With GGA-PBEsol, we obtain for hexagonal Nb3MoCo3 (space group P6mm, hexagonal) a speed of sound (shear waves, polycrystal) of 3.662 km/s and a Debye temperature (elastic) of 505.9 K.

Calculations on the (001) face of monoclinic CaMg3Zn (space group P2_1/m, monoclinic) (t_film = 7.8 Å) with HSE (remark: doubtful) yield a density of electronic states g(E) within roughly 0.2 eV on either side of the Fermi level of 0.418 states/eV per atom.

With HSE, we obtain for tetragonal Ca2Zn3Ga4Sn (space group P-4m2, tetragonal) a density of electronic states g(E) within roughly 0.4 eV on either side of the Fermi level of 0.198 states/eV per atom.

With rMS-RPBEl, we obtain for Au_{Pd} in tetragonal PdNi6 (space group I4/mmm, tetragonal) (1 out of 5) (remark: doubtful: it includes the strain energy of another functional's geometry) a substitutional energy of 0.2 eV.

With DFT-LDA, we obtain for monoclinic AuIn6Bi2 (space group P2/m, monoclinic) (remark: doubtful: it includes the strain energy of another functional's geometry) a formation energy per atom of 0.0 eV atom⁻¹.

With HSE, we obtain for monoclinic ordered Ag2Cd0.5Hg0.5SiSeTe3 (space group Cm, monoclinic) a formation energy per atom of -0.3 eV atom⁻¹.

With PET-OMat-S (machine-learned potential), we obtain for tetragonal Au3Ag2 (space group I4/mmm, tetragonal) a C44 of 29.39 GPa, a Poisson's ratio (Hill) of 0.417, a polycrystalline longitudinal elastic wave velocity v_l of 3.064 km/s, a speed of sound (shear waves, polycrystal) of 1.156 km/s and a Debye temperature (elastic) of 149.4 K.

Calculations on Va_{N} (q = 0) (next to 4 Ga) in rhombohedral Ga4AlN2As3 (space group R3m, rhombohedral) (supercell of 30 atoms) with GGA-PBEsol (remark: doubtful: it relaxed to a cell whose proportions differ from the given one's by over 8%) yield a density of electronic states g(E) within roughly 0.4 eV on either side of the Fermi level of 0.212 states/eV per atom.